First-principles data

| compound | symmetry | method | modulus of elasticity in shear [GPa] | tensile modulus [GPa] |
|---|---|---|---|---|
| yttrium molybdenum oxide (Y₂Mo₂O₇) | I4₁/a, No. 88 | r2SCAN+U | 92 | 239 |
| O₄SiSr₂ | P3̄m1, No. 164 | r²SCAN | 34 | 89 |
| Bi₂GeIn₂ | P1̄, No. 2 | r2SCAN+rVV10 | 15 | 39 |
| lead tin selenide (Pb₄SnSe₅) | R3̄m, No. 166 | r2SCAN+rVV10 | 31 | 78 |
| calcium phosphide (Ca₅P₈) | C2/m, No. 12 | r²SCAN | 42 | 100 |
| Sc2IrGe2 | C2/m | r²SCAN | 57 | 147 |
| sodium copper sulfide (Na₃Cu₄S₄) | Pbam, No. 55 | r²SCAN | 21 | 54 |
| intermetallic Ca₃Ag₃Al₈ | Immm, No. 71 | r²SCAN | 46 | 113 |